{"formula": "InN", "case": "ε_biax = +2.4% in the (0001) plane", "xc": "PBEsol on HSE06 bands with spin–orbit coupling", "remark": "doubtful", "in-plane averaged hole mobility μ_h (strained plane, T = 300 K) [cm² V⁻¹ s⁻¹]": 49.16, "expt.": "unstrained InN (wurtzite, P63mc): hole mobility 30 cm²/(V s) (300 K)"}